cyclo[CH(SiCl2)CHCHCHCH]* dissociation to (Cp)* and SiCl2* over Si-terminated C49 TiSi2(021) (indexed with a < c < b) | RPBE//rev-vdW-DF2 (remark: not checked against measurements) | surface reaction energy ΔE, each adsorbate in its own cell -0.07 eV
180° domain wall parallel to (10-10) in Al0.500Mg0.250Si0.250N (wurtzite, P6_3mc), IDB* boundary (zigzag), random-alloy model with 216 sites, one configuration only | LDA on r2SCAN+rVV10 geometries (remark: not checked against measurements) | domain wall formation energy (DWE) 233 mJ/m² | average domain wall migration barrier per unit area for a one-step advance of a flat wall 479 mJ/m²
AlRu in Pm-3m, interstitial F (F_i) diffusion | r2SCAN + harmonic transition-state theory (remark: not checked against measurements; rough, as the barrier is comparable to kT; most of the impurity would be trapped at vacancies, so a measured diffusivity would be lower) | log₁₀ D (D in m²/s) at 100 °C -8.5 | log₁₀ D (D in m²/s) at 400 °C -8.0 | log₁₀ D (D in m²/s) at 800 °C -7.7 | diffusion Ea (local Arrhenius slope, 400 °C) 0.09 eV | base-10 logarithm of the Arrhenius prefactor for diffusion in m²/s at 400 °C -7.3
CHF3 adsorbed on TiN(111), with a full layer of O in the places of the next N, and H on one O in three, coverage 1.08 per nm², intact | r2SCAN+rVV10 (remark: an idealized termination) | deformation energy of the surface 0.01 eV | adsorbate strain energy (distortion/interaction analysis) 0.01 eV | interaction energy between the distorted adsorbate and distorted surface -0.41 eV | nonlocal correlation contribution to the adsorption energy (dispersion) -0.16 eV | zero-point energy change upon adsorption (ΔZPE) 0.02 eV | highest harmonic wavenumber of the adsorbate 3121 cm^-1
freestanding anatase-phase (I41/amd) TiO2 nanosheet with (001) faces and 6 cation layers, in-plane cell optimized, areas taken as A0 (as cut), no surface passivation | r2SCAN+rVV10 (remark: not checked against measurements) | average bond length in cation layer 1 from the surface (averaged over both surfaces) 1.903 Å | average bond length in cation layer 2 from the surface (averaged over both surfaces) 1.923 Å | average bond length in cation layer 3 from the surface (averaged over both surfaces) 1.923 Å
gas-phase reaction GeMe3(tBu) → GeMe3 + tBu | CCSD(T)//PBE0-D3(BJ) | bond dissociation enthalpy (BDE) at 298 K 312.1 kJ mol⁻¹
one Na atom on free-standing intact monolayer h-BN under 6% biaxial tension, as-landed position, N_sheet = 72 with PBC | r2SCAN+rVV10 | HOMO energy relative to the vacuum level on the atom's side -3.08 eV | lowest unoccupied level relative to vacuum on the atom side -1.90 eV
zircon-type HfSiO4, Ge incorporated on the Hf sublattice | DD-RSH-CAM (remark: the carriers may be the host's own; a charge may not be stable; a further charge may be stable) | most positive stable charge state 2 e
the gas-phase dissociation SeO3 → SeO2 + O | ωB97M-V//ωB97X-D3(BJ) (remark: not checked against measurements) | energy required to break the bond at T = 0 K 1.94 eV
non-crystalline Si3N4 with 4.3 surface NH2 and 4.3 surface NH per square nanometer, reaction N-H* + HfI4 → N-HfI3* + HI at a full inhibitor layer of acetylacetone (enol) (bound by Hacac + NH2* → C5H7O2* + NH3; 3.4 per nm²), less one molecule per cell,, 1.16 nm² supercell | rev-vdW-DF2//r2SCAN+rVV10 (remark: not checked against measurements; from a constrained structure, not a true saddle; its edge-sharing tetrahedra may be unusually reactive; one patch of a glass that a learned potential made; the slab has a lower form) | transition-state energy relative to the separated reactants 1.57 eV | activation barrier relative to the adsorbed state 3.01 eV | ΔETS, inhibited minus uninhibited surface, each at its best site 2.68 eV
SiH adsorbate layer on the Si termination of TiSi(210) (axis convention b < c < a), surface cell area 0.97 nm² | rev-vdW-DF2 | work function at an adsorbate density of 8.2 nm⁻² 4.60 eV | average QTAIM (Bader) charge per adsorbate at 8.2 nm⁻² -0.21 e | work function at an adsorbate density of 10.3 nm⁻² 4.50 eV | average QTAIM (Bader) charge per adsorbate at 10.3 nm⁻² -0.20 e | work function at an adsorbate density of 12.3 nm⁻² 4.56 eV | average QTAIM (Bader) charge per adsorbate at 12.3 nm⁻² -0.20 e
gaseous Si(NMe2)3(OH)⁺, doublet, cation of: tris(dimethylamino)(hydroxy)silane | ωB97X-D3(BJ) | maximum Hirshfeld spin population on a single dimethylamido ligand 0.50 | Hirshfeld spin population of the OH ligand 0.00
amorphous In-Ga-Zn-O (In:Ga:Zn = 1:2:1), Ga atom (bonded to 4 O at 1.82 to 1.86 Å), quenched sample no. 2, free of defects | r2SCAN (remark: such values missed their lab check; a learned potential made the glass) | NQCC C_Q for Ga-71 -15.1 MHz | quadrupole asymmetry parameter η 0.37
GeSi3 in P-4m2, Au incorporated on the Si sublattice, ordered alloy, Wyckoff 2g, site coordination 2 Si + 2 Ge, d_avg = 2.38 Å | HSE06 (remark: spin-orbit coupling matters here, and is left out; less sure for a partly filled d or f shell; this method missed its lab check) | (+/0) CTL above the VBM 0.21 eV | (+/0) CTL below the CBM 0.72 eV | (0/-) CTL above the VBM 0.58 eV | (0/-) CTL below the CBM 0.35 eV
am-SiO2 with a surface OH concentration of 4.1 per nm², C atom (in CH3Ga; bonded to 3 H and Ga) of the adsorbed product of the step O-H* + O-GaMe2* → (O)2GaMe* + CH4 (earlier: GaMe3 binds at O-H and loses Me as CH4), adsorption density 0.69 nm⁻² | HSE06 ΔSCF on r2SCAN+rVV10 geometries (remark: not checked against measurements; one small patch, and a learned potential made the glass; the surface is metastable, as it has a lower form; the product may have lower forms) | EB(C 1s) − EB(C 1s, C bonded to 3 H and Ga in gas-phase GaMe3) 0.80 eV
interfacial S in the Rh(111)/N-TaN(0001) coincidence interface (N-terminated TaN, WC structure type), one impurity atom per 1.00 nm², near-coincidence match of 16:13 surface cells, in-plane rotation 13.9°, misfit accommodated by straining TaN 1.5% and 1.5% | r2SCAN (remark: this method missed its lab check; an idealized interface, with no sites tried inside the TaN; the fracture surfaces are metastable; the host has moments that may be an artifact) | Rice-Wang change in work of separation per solute atom, solute on the Rh fracture surface (negative if embrittling) -2.21 eV | change in work of separation per unit area (solute on the Rh fracture surface) -0.35 J m⁻²